Calculated properties

Crystal	System	Method	Zn–ligand bond length (S donor) [Å]	Shortest zinc–water bond length [Å]	Longest Zn–OH2 bond length [Å]
Zn(CH₄N₂S)(H₂O)₅²⁺ (aq)	octahedral, singlet, ligand bound by 1 S; ligand, in any protonation state: thiourea	B3LYP-D4/C-PCM with no outer waters	2.429	2.150	2.176